DFT results

LAK ΔSCF on r2SCAN geometries gives an In atom (neighbours O at 2.12, 2.14, 2.15, 2.26 and 2.29 Å; H at 1.87 Å; nearest metal Zn at 2.86 Å; 1.87 Å from the defect) at an O vacancy holding one H (charge -1; as H on metal; the missing O was bonded to 3 In and 1 Zn; nearest metals In at 1.8 Å, In at 2.1 Å, Zn at 2.2 Å, In at 2.3 Å and Ga at 3.2 Å) in amorphous In-Ga-Zn oxide (In:Ga:Zn = 2:1:1) (remark: not checked against measurements; a learned potential made the glass; it may ionize in a larger cell; metals trap two of the electrons, and in HSE06 such forms are almost never as stable as charge +1; without the cell's charged background, about 0.2 eV higher per unit of positive charge) a core-level In 3d binding-energy shift (relative to its element's mean in the defect-free film) of -0.58 eV.
rev-vdW-DF2//r2SCAN+rVV10 predicts that the reaction Cu* + DME(g) → Cu(DME)* (DME = 1,2-dimethoxyethane) at a top Cu atom (originally bonded to 3 Cl) on CuCl(110) (1.60 nm² cell) (remark: not checked against measurements; the whole slab distorted, so it may not be the real surface) has a reaction energy of the ligand's uptake of -0.68 eV.
DFT-HSE06 predicts that Pt on Si's site next to interstitial Si in diamond cubic Si [Fd-3m] (net spin 1 μB at charge +1 and 0 μB at charge 0) (remark: it has rearranged away from the named sites; from an extrapolated curve; such barriers missed their lab check, and real ones can be far lower) has a Marcus capture barrier (electron capture at charge +1) of 2.49 eV, a classical capture barrier from the configuration-coordinate curves (hole capture at charge 0) of 0.01 eV and a Marcus capture barrier (hole capture at charge 0) of 0.01 eV.
r2SCAN+rVV10 gives the etch step (*Si)3CH + H(g) → (*Si)2CH2 + *Si• (H• breaking the C-Si back bond, from the C side) on H-terminated 4H-SiC(000-1) (one H per surface C atom) (0.98 nm² cell) (remark: on the hexagonally stacked one of this polytype's two terraces) a change in the cell's outward dipole (with the products adsorbed, from the surface before the step) of -0.03 e Å.